Computed values

tetragonal In₂PN [P4̄m2] / PBEsol+D3(BJ)-ATM / V/N 19.6 Å³ per atom
trigonal PbZnSe₂ [P3m1], under 2 GPa / HSE06@PBE / calculated E_g^dir 1.912 eV
CaZnCl₄, free-standing 2D crystal, biaxially strained in plane by +3% / DFT-PBE / calculated energy gap 3.81 eV
monoclinic As₄P₃Cl₃ [Pc], +2.25% equibiaxial strain in (001) / PBE+D3 / conduction-band effective mass 0.52 m_e
cubic perovskite yttrium orthoaluminate / DFT-PBEsol / cell length a 3.677 Å / crystallographic density D_x 5.476 g cm⁻³ / average distance from each atom to its closest neighbor 1.991 Å / closest interatomic contact involving aluminum 1.838 Å; vs experiment: YAlO3 (orthorhombic perovskite, Pnma): density = 5.35 g/cm³
Sc2ZnO4 [R3m] / rigid-ion Morse (force field) / stiffness matrix element C44 70.51 GPa / VRH Poisson's ratio 0.351 / polycrystalline longitudinal sound velocity 7.578 km/s / S-wave velocity of the polycrystalline material 3.626 km/s / Θ_D (elastic) 524.6 K
tetragonal distrontium rhodate (Sr₂RhO₄) [I4/mmm], under 15 GPa / DFT-PBEsol / calculated energy gap 0.00 eV
rhombohedral InAsNi₂O₆ [R3] / DFT-PBE (remark: doubtful) / directionally averaged hole effective mass (harmonic mean) 2.715 m_e
hexagonal HfTiN₂ [P6̄m2] / AM05 / mean density of states in a window of roughly ±0.2 eV centred on E_F 0.283 states/eV per atom
orthorhombic Sc₂GaAlN₄ [Imm2], +1.5% strain applied along the [010] axis / PBE0 / calculated energy gap 2.59 eV
orthorhombic SiGe₇ [Amm2], +2% strain applied along the [010] axis / GFN1-xTB (tight binding) / lowest zone-center optical phonon frequency (negative if imaginary) 51.75 cm-1
orthorhombic W₂MoO₉ [Cmmm], -1% equibiaxial strain in (010) / DFT-PBE / d_max from W to its first coordination shell 1.921 Å / lattice strain Δd/d_0 of the (010) planes 0.322 %